Computed values

r²SCAN run on monoclinic SrAs3 (C2/m) finished: net moment = 0.00 μB per atom
r2SCAN+U+rVV10 run on monoclinic KFe(HAsO4)(H2AsO4)2·H2O (Pc) finished: net moment = 0.00 μB per atom
r²SCAN run on Gd2ZrO5 (Cmcm) finished: net moment = 0.00 μB per atom
r²SCAN run on monoclinic Sr3YFeN4 (P21/m) (remark: the magnetic order is undecided) finished: net moment = 0.00 μB per atom
r²SCAN run on AcZr5Ga3 (Pbcm) (remark: the magnetic order is undecided) finished: net moment = 0.02 μB per atom
r2SCAN+rVV10 run on tetragonal Sc3InHf2S10 (I41/amd) finished: net moment = 0.00 μB per atom
r²SCAN run on CuV4O10 (C2) (remark: the magnetic order is undecided) finished: net moment = 0.07 μB per atom
r²SCAN run on rhombohedral BeAlAsTe (R3m) finished: net moment = 0.00 μB per atom
r²SCAN run on orthorhombic Hg3BeS4 (Pmn21) finished: net moment = 0.00 μB per atom
r2SCAN+U run on tetragonal Cu2MnSiO4 (I-42m) (remark: the magnetic order is undecided) finished: net moment = 0.62 μB per atom
r²SCAN run on orthorhombic BaZnSnSe4 (Fdd2) finished: net moment = 0.00 μB per atom
r²SCAN run on monoclinic WNi3Cu2 (P21/m) finished: net moment = 0.00 μB per atom